Relaxed structures from a DFT study of interstitial Al at the Si core of the 90° Shockley partial in SiC (F-43m)

They can include metastable forms and reference structures, such as a clean host or a free molecule. Learned potentials proposed many of the starting structures, and made any amorphous part.

The defect in the dipole's cell (AlC288Si288, charge +3), relaxed in r2SCAN:
577
Lattice="15.0888 -15.1411 0.0158 16.9147 15.1411 -0.0209 0 0 12.3218" pbc="T T T"
Si 17.45 -12.276 0.015
C 12.054 -10.417 0.01
C 17.393 -10.395 0.009
Si 13.838 -9.782 0.01
C 8.442 -7.876 0.014
C 13.825 -7.883 0.007
Si 10.255 -7.273 0.01
Si 15.614 -7.255 0.007
C 15.649 -5.364 0.007
C 20.927 -5.381 0.006
C 10.294 -5.342 0.011
Si 22.7 -4.786 0.023
Si 12.129 -4.719 0.01
Si 17.442 -4.734 0.004
C 22.753 -2.902 0.024
C 27.84 -2.917 0.008
C 12.203 -2.825 0.009
C 17.544 -2.845 0.002
Si 2.828 -2.187 0.027
Si 14.066 -2.189 0.006
C 2.606 -0.305 0.034
C 14.302 -0.311 0.007
Si 0.793 0.327 0.006
Si 6.035 0.39 0.037
C 16.282 2.212 -0.001
C 27.267 2.156 0.005
C 11.074 2.351 -0.004
Si 18.084 2.84 -0.005
Si 29.041 2.824 -0.006
Si 12.832 2.906 0.003
C 18.152 4.732 0
C 23.548 4.68 0.028
C 12.867 4.766 0.007
Si 19.945 5.343 0.005
Si 25.351 5.311 0.003
Si 14.63 5.38 0.003
C 9.338 7.245 -0.002
C 19.958 7.247 0.001
C 14.632 7.255 0.006
Si 11.102 7.855 0.02
Si 16.392 7.885 0
Si 21.737 7.857 0.012
C 11.078 9.715 0.047
C 16.354 9.772 -0.005
C 21.699 9.775 0.001
Si 12.821 10.355 0.006
Si 18.108 10.406 -0.005
C 18.01 12.295 -0.011
Si 14.461 12.907 -0.017
Si 6.531 -4.783 0.119
Si 8.413 -1.987 0.114
Si 10.927 0.513 0.149
Si 23.544 2.745 0.065
Si 24.522 -2.326 0.17
C 25.056 -0.501 0.606
Si 8.826 0.557 1.199
C 26.588 -0.493 1.317
C 13.05 -12.935 1.547
C 14.737 -10.406 1.549
C 20.03 -10.364 1.532
Si 16.505 -9.769 1.549
C 16.492 -7.884 1.547
C 21.775 -7.88 1.539
Si 18.264 -7.249 1.545
C 18.295 -5.369 1.544
Si 20.071 -4.753 1.546
Si 9.377 -4.668 1.523
Si 14.788 -4.73 1.55
C 20.153 -2.87 1.54
C 3.82 -2.815 1.549
C 9.444 -2.726 1.491
Si 16.712 -2.202 1.541
Si 11.386 -2.134 1.548
C 22.173 -0.383 1.489
C 16.943 -0.317 1.527
Si 18.77 0.31 1.499
Si 30.165 0.312 1.512
C 3.258 2.232 1.534
C 13.652 2.223 1.543
C 18.964 2.199 1.528
C 8.451 2.345 1.475
Si 20.797 2.798 1.534
Si 4.976 2.915 1.523
Si 15.432 2.853 1.542
Si 10.209 2.966 1.53
C 15.495 4.737 1.543
C 20.846 4.707 1.542
C 26.244 4.665 1.537
C 10.221 4.804 1.54
Si 6.695 5.41 1.51
Si 11.992 5.388 1.546
Si 17.273 5.366 1.541
C 22.665 7.248 1.548
C 17.286 7.258 1.54
Si 13.744 7.875 1.548
Si 19.06 7.884 1.542
C 13.708 9.749 1.548
C 19.028 9.785 1.536
Si 15.452 10.395 1.537
C 15.361 12.28 1.525
Si 17.09 12.932 1.528
C 16.882 14.822 1.52
Si 14.809 -12.294 1.552
Si 11.134 -9.816 1.553
C 11.133 -7.891 1.55
Si 7.543 -7.263 1.569
Si 12.939 -7.26 1.55
Si 23.545 -7.29 1.551
C 12.975 -5.353 1.553
C 23.541 -5.445 1.559
C 7.555 -5.311 1.566
Si 25.289 -4.838 1.625
C 14.888 -2.837 1.551
Si 21.927 -2.274 1.554
Si 26.961 -2.33 1.555
Si 5.578 -2.123 1.605
C 5.331 -0.255 1.619
C 11.766 -0.292 1.595
Si 13.517 0.338 1.564
Si 3.461 0.355 1.568
Si 26.267 2.717 1.551
Si 22.651 5.313 1.569
C 11.987 7.246 1.557
Si 20.789 10.426 1.552
C 25.261 -2.995 1.715
C 24.385 2.105 1.656
Si 23.92 0.226 1.87
C 9.097 -0.266 2.905
C 29.274 -0.336 3.011
Si 21.344 0.265 3.018
Si 27.398 0.261 2.963
Si 7.576 2.966 3.024
C 7.578 4.81 3.046
C 15.713 -12.925 3.09
Si 17.459 -12.281 3.095
C 12.051 -10.424 3.089
C 17.394 -10.401 3.088
Si 13.835 -9.786 3.088
Si 19.148 -9.756 3.084
C 8.444 -7.89 3.096
C 13.825 -7.888 3.087
C 19.132 -7.887 3.084
Si 15.613 -7.257 3.086
Si 20.895 -7.27 3.081
Si 10.24 -7.242 3.086
C 15.65 -5.367 3.086
C 20.904 -5.416 3.085
C 10.259 -5.301 3.071
Si 22.67 -4.845 3.092
Si 12.095 -4.705 3.091
Si 17.44 -4.735 3.084
Si 6.639 -4.642 3.109
C 22.676 -3.02 3.089
C 27.843 -2.903 3.103
C 12.18 -2.806 3.104
C 17.542 -2.848 3.081
C 6.648 -2.67 3.087
Si 2.85 -2.192 3.094
Si 14.048 -2.186 3.096
Si 19.334 -2.224 3.078
Si 8.61 -2.085 3.056
C 2.619 -0.306 3.09
C 14.305 -0.306 3.113
C 19.551 -0.336 3.056
Si 0.811 0.327 3.072
Si 16.118 0.327 3.087
Si 10.879 0.36 3.101
C 11.018 2.242 3.062
C 16.29 2.213 3.079
C 21.661 2.155 3.096
C 27.242 2.162 3.064
C 5.822 2.355 3.071
Si 18.092 2.84 3.073
Si 29.03 2.814 3.061
Si 12.797 2.862 3.078
C 12.847 4.737 3.084
C 18.159 4.735 3.078
C 23.546 4.678 3.128
Si 25.352 5.312 3.087
Si 9.342 5.408 3.076
Si 14.619 5.365 3.083
Si 19.954 5.352 3.082
C 14.626 7.245 3.085
C 9.336 7.256 3.084
C 19.974 7.263 3.079
Si 11.105 7.85 3.103
Si 16.389 7.881 3.081
Si 21.762 7.895 3.087
C 11.087 9.7 3.129
C 16.352 9.77 3.076
C 21.757 9.829 3.074
Si 12.82 10.359 3.094
Si 18.107 10.406 3.075
C 18.019 12.295 3.063
Si 14.455 12.917 3.056
Si 6.012 0.512 3.226
Si 23.533 2.747 3.186
Si 24.356 -2.35 3.267
C 23.844 -0.515 3.731
Si 8.106 0.527 4.257
C 22.307 -0.503 4.404
C 26.732 -0.381 4.548
C 13.036 -12.939 4.622
Si 14.804 -12.301 4.628
C 14.734 -10.41 4.629
C 20.029 -10.362 4.633
Si 11.151 -9.789 4.628
Si 16.503 -9.773 4.628
C 11.141 -7.874 4.621
C 16.489 -7.888 4.627
C 21.776 -7.877 4.623
Si 12.941 -7.253 4.625
Si 18.261 -7.254 4.624
Si 23.545 -7.279 4.639
Si 7.54 -7.247 4.633
C 12.975 -5.354 4.622
C 18.29 -5.376 4.625
C 23.543 -5.428 4.645
C 7.55 -5.304 4.626
Si 20.064 -4.766 4.624
Si 9.367 -4.666 4.622
Si 14.787 -4.73 4.625
C 20.138 -2.893 4.621
C 3.801 -2.832 4.622
C 14.899 -2.842 4.624
C 9.407 -2.735 4.628
Si 21.91 -2.33 4.612
Si 26.955 -2.274 4.632
Si 16.714 -2.203 4.621
Si 5.558 -2.137 4.628
C 16.947 -0.318 4.621
Si 3.41 0.342 4.649
Si 13.454 0.347 4.648
Si 18.751 0.314 4.603
Si 30.145 0.308 4.57
C 3.252 2.23 4.624
C 13.641 2.224 4.622
C 18.952 2.204 4.617
C 8.439 2.327 4.555
Si 15.43 2.85 4.617
Si 20.778 2.814 4.62
Si 26.339 2.797 4.636
Si 4.974 2.917 4.623
Si 10.198 2.912 4.6
C 15.493 4.735 4.621
C 20.84 4.718 4.626
C 26.28 4.706 4.619
C 10.215 4.771 4.61
Si 22.645 5.329 4.647
Si 6.696 5.41 4.596
Si 11.984 5.376 4.627
Si 17.274 5.363 4.619
C 11.984 7.237 4.638
C 17.286 7.255 4.619
C 22.663 7.256 4.628
Si 13.743 7.868 4.627
Si 19.061 7.882 4.618
C 13.71 9.742 4.627
C 19.029 9.779 4.611
Si 15.451 10.396 4.614
Si 20.797 10.42 4.61
C 15.363 12.286 4.601
Si 17.096 12.934 4.6
C 16.885 14.824 4.584
Si 25.298 -4.826 4.684
C 25.275 -2.975 4.739
Si 11.314 -2.146 4.654
C 5.16 -0.281 4.686
C 11.585 -0.267 4.697
C 24.557 2.139 4.74
Si 24.987 0.253 4.954
C 7.825 -0.282 5.967
Si 21.518 0.255 6.047
C 10.273 -5.33 6.149
Si 6.584 -4.702 6.139
Si 8.314 -2.124 6.076
C 19.639 -0.339 6.102
C 29.358 -0.34 6.126
Si 27.563 0.26 6.081
C 21.692 2.155 6.137
C 5.874 2.257 6.148
Si 7.585 2.949 6.103
C 7.577 4.796 6.13
Si 9.344 5.395 6.149
Si 18.107 10.407 6.147
C 18.019 12.297 6.143
Si 14.461 12.907 6.142
C 15.706 -12.926 6.171
Si 17.453 -12.281 6.173
C 12.054 -10.417 6.169
C 17.394 -10.397 6.17
Si 13.837 -9.781 6.17
Si 19.146 -9.739 6.164
C 8.446 -7.892 6.168
C 13.825 -7.884 6.166
C 19.137 -7.869 6.165
Si 10.245 -7.253 6.159
Si 15.613 -7.255 6.167
Si 20.906 -7.251 6.163
C 15.65 -5.364 6.166
C 20.927 -5.381 6.168
Si 22.7 -4.786 6.184
Si 12.104 -4.718 6.159
Si 17.441 -4.734 6.164
C 22.753 -2.902 6.185
C 27.84 -2.917 6.168
C 6.523 -2.808 6.168
C 12.215 -2.825 6.155
C 17.545 -2.845 6.162
Si 2.85 -2.191 6.163
Si 14.06 -2.193 6.16
Si 19.345 -2.221 6.153
C 2.611 -0.308 6.194
C 14.304 -0.312 6.164
Si 0.799 0.325 6.165
Si 16.107 0.326 6.152
Si 6.047 0.371 6.179
C 16.282 2.212 6.159
C 27.267 2.156 6.166
C 11.077 2.352 6.155
Si 23.544 2.745 6.224
Si 18.084 2.841 6.155
Si 29.041 2.825 6.154
Si 12.832 2.907 6.16
C 18.153 4.732 6.161
C 23.549 4.677 6.187
C 12.868 4.767 6.167
Si 19.947 5.347 6.163
Si 25.352 5.313 6.16
Si 14.63 5.38 6.163
C 9.338 7.244 6.159
C 14.632 7.255 6.166
C 19.962 7.25 6.161
Si 11.102 7.855 6.18
Si 16.392 7.886 6.159
Si 21.745 7.875 6.16
C 11.078 9.715 6.208
C 16.353 9.773 6.154
C 21.722 9.786 6.151
Si 12.821 10.355 6.166
Si 24.522 -2.326 6.33
Si 10.931 0.513 6.293
C 25.056 -0.501 6.766
Si 8.828 0.54 7.299
C 26.589 -0.494 7.478
C 9.446 -2.739 7.574
C 22.173 -0.383 7.65
C 8.452 2.33 7.627
C 13.05 -12.935 7.707
Si 14.809 -12.295 7.71
C 14.737 -10.406 7.709
C 20.03 -10.366 7.694
Si 11.134 -9.817 7.709
Si 16.505 -9.769 7.708
C 11.134 -7.893 7.702
C 16.492 -7.884 7.707
C 21.775 -7.88 7.7
Si 7.542 -7.274 7.698
Si 12.939 -7.261 7.706
Si 23.545 -7.29 7.712
Si 18.264 -7.249 7.706
C 12.976 -5.354 7.703
C 18.294 -5.369 7.705
C 23.541 -5.445 7.72
C 7.551 -5.325 7.668
Si 20.071 -4.753 7.707
Si 9.378 -4.673 7.655
Si 14.789 -4.73 7.705
C 20.152 -2.869 7.701
C 3.803 -2.821 7.713
C 14.888 -2.836 7.709
Si 21.927 -2.274 7.715
Si 26.961 -2.33 7.716
Si 16.713 -2.202 7.7
Si 5.56 -2.138 7.688
Si 11.399 -2.137 7.671
C 11.769 -0.291 7.749
C 16.943 -0.317 7.687
Si 13.522 0.34 7.717
Si 18.77 0.31 7.658
Si 30.165 0.311 7.671
Si 3.464 0.352 7.724
C 3.259 2.23 7.697
C 13.653 2.224 7.702
C 18.963 2.198 7.689
Si 26.267 2.716 7.712
Si 20.797 2.796 7.693
Si 4.978 2.911 7.678
Si 15.433 2.853 7.701
Si 10.208 2.963 7.684
C 15.495 4.737 7.703
C 20.844 4.704 7.702
C 26.244 4.664 7.698
C 10.22 4.801 7.701
Si 22.65 5.308 7.723
Si 6.695 5.409 7.67
Si 11.991 5.387 7.705
Si 17.272 5.364 7.7
C 11.987 7.245 7.718
C 22.662 7.241 7.705
C 17.283 7.256 7.7
Si 13.743 7.874 7.707
Si 19.056 7.88 7.695
C 13.708 9.749 7.709
C 19.02 9.78 7.691
Si 15.451 10.394 7.695
Si 20.777 10.42 7.668
C 15.361 12.279 7.683
Si 17.09 12.932 7.679
C 16.882 14.821 7.678
Si 25.289 -4.838 7.786
C 5.334 -0.263 7.779
C 24.385 2.105 7.816
C 25.261 -2.996 7.875
Si 23.921 0.226 8.03
Si 6.536 -4.792 9.107
Si 8.796 -1.986 9.08
C 9.123 -0.216 9.053
Si 27.398 0.26 9.123
C 12.05 -10.424 9.248
C 17.393 -10.4 9.248
Si 13.835 -9.786 9.248
Si 19.147 -9.756 9.243
C 13.825 -7.888 9.247
C 19.131 -7.888 9.245
Si 10.251 -7.266 9.236
Si 15.614 -7.257 9.246
Si 20.895 -7.271 9.242
C 15.65 -5.366 9.245
C 20.904 -5.416 9.246
C 10.282 -5.319 9.21
Si 12.12 -4.71 9.24
Si 17.441 -4.735 9.244
C 17.541 -2.848 9.242
C 6.547 -2.702 9.236
Si 2.821 -2.191 9.234
Si 19.334 -2.224 9.239
C 2.615 -0.305 9.249
C 19.55 -0.336 9.217
C 29.275 -0.336 9.172
Si 0.806 0.328 9.23
Si 16.12 0.327 9.246
Si 21.344 0.264 9.179
Si 10.908 0.386 9.25
C 16.289 2.212 9.239
C 27.242 2.162 9.225
C 11.025 2.253 9.223
C 5.825 2.352 9.231
Si 18.09 2.836 9.234
Si 29.03 2.813 9.221
Si 12.803 2.868 9.237
Si 7.58 2.962 9.175
C 12.848 4.74 9.245
C 18.155 4.73 9.239
C 7.579 4.806 9.206
Si 19.948 5.341 9.241
Si 25.351 5.305 9.245
Si 9.343 5.407 9.236
Si 14.62 5.366 9.243
C 14.625 7.245 9.246
C 19.96 7.248 9.238
C 9.337 7.254 9.244
Si 16.388 7.88 9.24
Si 21.741 7.856 9.235
C 16.35 9.768 9.237
C 21.703 9.787 9.219
Si 18.103 10.402 9.23
C 18.005 12.292 9.222
Si 14.455 12.916 9.216
C 15.711 -12.925 9.25
Si 17.456 -12.278 9.252
C 8.442 -7.882 9.252
Si 22.67 -4.845 9.253
C 22.676 -3.02 9.25
C 27.843 -2.904 9.263
C 12.174 -2.807 9.255
Si 14.059 -2.182 9.252
C 14.305 -0.304 9.273
C 21.661 2.154 9.257
Si 23.533 2.744 9.346
C 23.545 4.677 9.288
Si 11.105 7.85 9.263
C 11.087 9.7 9.29
Si 12.821 10.358 9.255
Si 24.356 -2.35 9.427
Si 6.014 0.514 9.369
C 23.845 -0.515 9.892
Si 8.107 0.534 10.42
C 22.307 -0.503 10.566
Al 7.518 -3.326 10.722
C 26.733 -0.381 10.709
Si 30.143 0.309 10.731
C 8.441 2.326 10.715
C 16.883 14.825 10.745
C 13.036 -12.939 10.783
Si 14.803 -12.3 10.789
C 14.733 -10.409 10.79
C 20.029 -10.362 10.792
Si 11.153 -9.795 10.79
Si 16.502 -9.772 10.789
C 11.143 -7.878 10.783
C 16.489 -7.887 10.788
C 21.776 -7.878 10.783
Si 7.539 -7.29 10.793
Si 12.946 -7.256 10.786
Si 18.261 -7.254 10.785
Si 23.546 -7.279 10.799
C 12.979 -5.353 10.784
C 18.289 -5.376 10.786
C 23.543 -5.428 10.806
C 7.535 -5.276 10.777
Si 9.504 -4.767 10.781
Si 20.064 -4.766 10.785
Si 25.298 -4.826 10.845
Si 14.794 -4.73 10.786
C 20.138 -2.893 10.782
C 3.745 -2.843 10.79
C 14.895 -2.84 10.787
C 9.385 -2.733 10.788
Si 21.91 -2.33 10.773
Si 26.955 -2.274 10.793
Si 16.716 -2.202 10.783
Si 5.395 -2.062 10.788
Si 11.386 -2.127 10.816
C 16.946 -0.318 10.783
C 5.145 -0.247 10.849
Si 18.751 0.314 10.764
Si 3.384 0.36 10.809
Si 13.465 0.353 10.811
C 3.248 2.238 10.784
C 13.641 2.226 10.783
C 18.952 2.204 10.778
Si 20.778 2.811 10.782
Si 26.339 2.796 10.797
Si 4.973 2.92 10.782
Si 10.201 2.914 10.763
Si 15.431 2.85 10.779
C 15.492 4.735 10.783
C 20.838 4.717 10.787
C 26.279 4.708 10.781
C 10.215 4.771 10.772
Si 22.644 5.319 10.809
Si 6.697 5.409 10.756
Si 11.985 5.376 10.788
Si 17.272 5.36 10.78
C 11.984 7.237 10.8
C 17.282 7.252 10.78
C 22.658 7.26 10.788
Si 13.743 7.868 10.788
Si 19.054 7.873 10.78
C 13.71 9.741 10.789
C 19.023 9.773 10.773
Si 15.451 10.395 10.776
Si 20.778 10.407 10.774
C 15.36 12.285 10.763
Si 17.09 12.934 10.763
C 25.276 -2.975 10.9
C 11.582 -0.261 10.858
C 24.557 2.139 10.902
Si 24.987 0.252 11.115
C 7.824 -0.247 12.156
Si 21.518 0.255 12.209
Si 27.563 0.26 12.243
C 15.705 -12.925 12.332
Si 19.146 -9.738 12.325
C 19.137 -7.869 12.325
Si 20.907 -7.251 12.324
C 6.537 -2.807 12.316
Si 19.345 -2.221 12.315
C 19.639 -0.339 12.264
C 29.358 -0.339 12.288
Si 16.108 0.327 12.315
C 21.692 2.156 12.299
C 5.873 2.264 12.309
Si 7.588 2.952 12.267
C 7.577 4.796 12.29
Si 9.345 5.396 12.311
